{"compound": "rhombohedral TaMo₃", "space_group": "R-3m, No. 166", "method": "PBEsol", "volume [Å3/atom]": 16}
{"compound": "monoclinic AgCu₅Sn₂", "space_group": "Pm, No. 6", "system": "+1% equibiaxial strain in (010)", "method": "optB88-vdW", "remark": "doubtful", "density of states within about 0.2 eV of the Fermi energy [states/eV per atom]": 0.278}
{"compound": "AlSe", "system": "isolated sheet, lattice parameters set to GaSe values", "method": "PBEsol", "calculated electronic band gap [eV]": 1.9}
{"compound": "LiCuHBr", "space_group": "P3m1", "method": "HSE06", "calculated electronic band gap [eV]": 2.3}